Ga2Al6As5Sb3 in Cm, neutral Sb-on-As antisite (site 4 of 5), 48-atom cell | r2SCAN meta-GGA | avg. 1NN radial relaxation around the defect (+ outward, − inward): 0.141 Å | displacement d_max of the most displaced host atom: 0.149 Å
Pt2Cu4Al9 in R3, neutral Al vacancy (site 5 of 5), 30-atom cell | r2SCAN meta-GGA | avg. 1NN radial relaxation around the defect (+ outward, − inward): -0.045 Å | displacement d_max of the most displaced host atom: 0.186 Å
La4InCl5 in C2/m, neutral vacancy on the chlorine sublattice (site 2 of 3), 30-atom cell | r2SCAN meta-GGA | avg. 1NN radial relaxation around the defect (+ outward, − inward): 0.159 Å | displacement d_max of the most displaced host atom: 0.272 Å
Sc9Ga3O2 in P-3m1, neutral vacancy on the scandium sublattice (14-fold site), 28-atom cell | r2SCAN meta-GGA | avg. 1NN radial relaxation around the defect (+ outward, − inward): 0.073 Å | displacement d_max of the most displaced host atom: 0.284 Å
PtPd3Au2 in P4/mmm, neutral vacancy on the gold sublattice, 24-atom cell | r2SCAN meta-GGA | avg. 1NN radial relaxation around the defect (+ outward, − inward): -0.032 Å | displacement d_max of the most displaced host atom: 0.055 Å
TlIn4I5 in R-3m, neutral vacancy on the indium sublattice (site 1 of 2), 30-atom cell | r2SCAN meta-GGA | avg. 1NN radial relaxation around the defect (+ outward, − inward): 0.073 Å | displacement d_max of the most displaced host atom: 0.242 Å
RuCo3Ge3Si in R3, neutral Ge vacancy, 32-atom cell | r2SCAN meta-GGA | avg. 1NN radial relaxation around the defect (+ outward, − inward): -0.049 Å | displacement d_max of the most displaced host atom: 0.177 Å
Hf2Zr2S5Se3 in Pm, neutral vacancy on the selenium sublattice (site 3 of 3), 24-atom cell | r2SCAN+D3(BJ) | avg. 1NN radial relaxation around the defect (+ outward, − inward): 0.051 Å | displacement d_max of the most displaced host atom: 0.123 Å
In2AlP3 in C2221, neutral phosphorus on the aluminum site, 24-atom cell | r2SCAN meta-GGA | avg. 1NN radial relaxation around the defect (+ outward, − inward): -0.003 Å | displacement d_max of the most displaced host atom: 0.043 Å
Ca2AgZn4Ge3 in P-4m2, neutral silver on the zinc site (site 3 of 3), 30-atom cell | r2SCAN meta-GGA | avg. 1NN radial relaxation around the defect (+ outward, − inward): 0.095 Å | displacement d_max of the most displaced host atom: 0.134 Å
Ca2RhPt3Sn4 in P-4m2, neutral vacancy on the calcium sublattice, 30-atom cell | r2SCAN meta-GGA | avg. 1NN radial relaxation around the defect (+ outward, − inward): -0.008 Å | displacement d_max of the most displaced host atom: 0.108 Å
LiAgGa2S4 in I-4, neutral vacancy on the silver sublattice, 32-atom cell | r2SCAN meta-GGA | avg. 1NN radial relaxation around the defect (+ outward, − inward): -0.142 Å | displacement d_max of the most displaced host atom: 0.147 Å
Fe2Pt5Ni5 in C2/m, neutral vacancy on the platinum sublattice (next to 8 Ni and 4 Pt), 36-atom cell | r2SCAN meta-GGA | avg. 1NN radial relaxation around the defect (+ outward, − inward): -0.045 Å | displacement d_max of the most displaced host atom: 0.109 Å
Hf5Pt3 in P63/mcm, neutral vacancy on the hafnium sublattice (8-fold site), 32-atom cell | r2SCAN meta-GGA | avg. 1NN radial relaxation around the defect (+ outward, − inward): -0.097 Å | displacement d_max of the most displaced host atom: 0.377 Å
VTaO4 in I41md, neutral O vacancy (next to 2 Ta and 1 V), 36-atom cell | r2SCAN meta-GGA | avg. 1NN radial relaxation around the defect (+ outward, − inward): 0.097 Å | displacement d_max of the most displaced host atom: 0.220 Å
Sn2Sb2Se5 in P-3m1, neutral Se-on-Sb antisite, 36-atom cell | r2SCAN+rVV10 | avg. 1NN radial relaxation around the defect (+ outward, − inward): 0.099 Å | displacement d_max of the most displaced host atom: 0.621 Å
Hf2WIrO8 in Cmm2, neutral W-on-Hf antisite (site 1 of 2), 24-atom cell | r2SCAN meta-GGA | avg. 1NN radial relaxation around the defect (+ outward, − inward): -0.111 Å | displacement d_max of the most displaced host atom: 0.155 Å
Sc6CuTe2 in P-62m, neutral copper on the tellurium site, 27-atom cell | r2SCAN meta-GGA | avg. 1NN radial relaxation around the defect (+ outward, − inward): -0.072 Å | displacement d_max of the most displaced host atom: 0.082 Å
Pt2CuGa in I4/mmm, neutral vacancy on the gallium sublattice, 32-atom cell | r2SCAN meta-GGA | avg. 1NN radial relaxation around the defect (+ outward, − inward): -0.035 Å | displacement d_max of the most displaced host atom: 0.109 Å
Al4NAs3 in C2, neutral vacancy on the aluminum sublattice (next to 4 As), 48-atom cell | DFT (PBEsol) | avg. 1NN radial relaxation around the defect (+ outward, − inward): -0.499 Å | displacement d_max of the most displaced host atom: 0.596 Å
In3Ga3AlAs7 in P1, neutral aluminum on the arsenic site (site 5 of 7), 28-atom cell | r2SCAN meta-GGA | avg. 1NN radial relaxation around the defect (+ outward, − inward): 0.024 Å | displacement d_max of the most displaced host atom: 0.084 Å
Pb4CdSTe4 in C2/m, neutral Te-on-Pb antisite (next to 3 S and 3 Te), 30-atom cell | r2SCAN meta-GGA | avg. 1NN radial relaxation around the defect (+ outward, − inward): 0.089 Å | displacement d_max of the most displaced host atom: 0.499 Å
Sb2SSeTe in P1, neutral vacancy on the tellurium sublattice (site 1 of 3), 30-atom cell | r2SCAN+D3(BJ) | avg. 1NN radial relaxation around the defect (+ outward, − inward): -0.205 Å | displacement d_max of the most displaced host atom: 0.565 Å
FeZrF6 in Fm-3m, neutral vacancy on the iron sublattice, 32-atom cell | r2SCAN meta-GGA | avg. 1NN radial relaxation around the defect (+ outward, − inward): 0.107 Å | displacement d_max of the most displaced host atom: 0.107 Å